Computed values

formula	symmetry	case	method	remark	result
HfPd8Al2	Immm	(010) surface, 10.3 Å film	PBEsol	-	electronic DOS in a window of about ±0.2 eV centered on the Fermi energy 0.330 states/eV per atom
Ti4Ir2Co	R-3m	-	PBEsol	without LO-TO splitting	highest-frequency Γ mode without LO–TO splitting 274 cm^-1
Ge4SSe3	P2_1	point defect P_S, 1/4 substitution	MACE-MPA-0 (machine-learned potential)	doubtful: it includes the strain energy of another functional's geometry	energy of substitution 1.05 eV
strontium trisulfide (SrS3)	P-42_1m	(1 0 0) slab, 13.3 Å thin film	HSE06	-	calculated band gap 2.45 eV
2H-CuAlO2	P63/mmc	Cd substituting for Cu, 1 in 8	PBEsol+U+D3	-	net spin magnetization integrated over the cell 0.938 μ_B; maximum spin magnetic moment on a single atom 0.248 μ_B
TaTiB3	Cmcm	point defect Va_B (q = 0) (site 3 of 3), 50-atom supercell, referenced to the pure elements	MACE-MPA-0 (machine-learned potential)	-	defect formation energy 2.68 eV
Sc7InN8	P4/mmm	Y substituting for Sc (site 1 of 4), 14.3% Y	HSE06	-	calculated largest gap near EF 1.029 eV; calculated energy of the lowest unoccupied state relative to the highest occupied state 1.029 eV
hexagonal cobalt(II) sulfide(10-10) slab	-	11.4 Å thin film	PBEsol	-	calculated band gap 0.00 eV
CaCsHF2	P4/mmm	-	HISS	-	C44 22.69 GPa; Poisson's ratio (Hill) 0.231; speed of sound (longitudinal, polycrystalline) 4.536 km/s; transverse elastic wave velocity in the polycrystal 2.684 km/s; ΘD (elastic) 333.2 K
TiHfCN	P4mm	Zr substituting for Ti (next to 5 C and 1 N), 1 in 12	PBEsol	-	electronic DOS in a window of about ±0.4 eV centered on the Fermi energy 0.287 states/eV per atom
ZnAg2SiS4	Pc	point defect Hg_Zn, 1/4 substitution	rMS-RPBEl	doubtful: it includes the strain energy of another functional's geometry	energy of substitution 1.34 eV
wolframite-type gallium niobate(0 1 0) slab	-	16.7 Å thin film	PBEsol	-	surface energy 1.17 J m⁻²
InMgCa(1 0 0) slab	P4/nmm	4.4 Å thin film	r2SCAN	-	workfunction 3.26 eV
AlGa3Au4La2	C222	point defect Zn_Au (site 2 of 3), 1/12 substitution	HSE06	-	energy of substitution 0.28 eV
Ta2Sn	I4/mmm	Ti substituting for Ta, 1 in 18	PBEsol	-	electronic DOS in a window of about ±0.4 eV centered on the Fermi energy 0.524 states/eV per atom
rock-salt scandium monoselenide	-	point defect Mo_Sc, 1/16 substitution	rev-vdW-DF2	doubtful: it includes the strain energy of another functional's geometry	energy of substitution 3.80 eV